DFT results

crystal  space group  case  functional  remark  result
SiHCl₃ on the clean wurtzite ZnO(101̄0) surface  -  adsorbed without dissociation, 0.75/nm²  r²SCAN+rVV10  not checked against measurements; at best metastable, as a reacted form is lower in r2SCAN+rVV10  adsorption energy, defined as E(adsorbate/surface) − E(surface) − E(free adsorbate) -2.01 eV
bixbyite In2O3  Ia-3  Hg on In's site, charge 0, spin 1/2, on the In site with 6 O at a mean 2.19 Å, about C2 symmetry, nucleus: In with 6 O at 2.16 to 2.19 Å, 2.19 Å from the atom with the most spin, mean of 2 alike  DD-PBE0 on HSE06 geometries  -  ¹¹⁵In nuclear quadrupole coupling constant 159 MHz; ∫(ρ↑ − ρ↓) dV over the atom's Voronoi cell 0.000 electrons